| Crystal | System | Functional | Remark | Polarisation switching barrier [meV per 10-atom cell] |
|---|---|---|---|---|
| monolayer CuAlP₂S₆ in the CuInP₂S₆ structure | coherent switching, fixed cell | DFT-PBEsol | not checked against measurements | 135.27 |
| monolayer CuGaP₂Se₆ in the CuInP₂S₆ structure | coherent switching, fixed cell | DFT (r2SCAN) | not checked against measurements | 143.71 |
| monolayer CuScP₂Se₆ in the CuInP₂S₆ structure | coherent switching, fixed cell | DFT (r2SCAN) | not checked against measurements | 72.58 |